{"compound": "cubic intermetallic Pd₇Zn", "space_group": "Fm3̄m", "system": "on the lattice of Au7Zn", "method": "r2SCAN meta-GGA", "electron-phonon resistivity at 300 K [μΩ-cm]": 25}